- Fe4IrAl5, (110) film, about 8 Å thick: BEEF-vdW workfunction 4.83 eV